With PBEsol ΔSCF on r2SCAN+rVV10 geometries, we obtain for a surface Ti atom (bonded to 6 O; 1.5 Å below the adsorbate-free surface's top heavy atom) beside the adsorbed product of the step O-H* + Ti(OMe)4 → O-Ti(OMe)3* + MeOH on hydroxylated anatase TiO2(001), with 4.7 terminal OH per nm² (coverage 0.78 per nm²) (remark: its lab check passed, but had no case like this; the real surface's full reconstruction is left out; the product may have lower forms; less sure, as electrons probably drifted into a level that the hole pulls down; less sure for a transition metal in a compound) a ΔE$_{B}$(Ti 2p3/2) relative to the substrate line of 0.03 eV.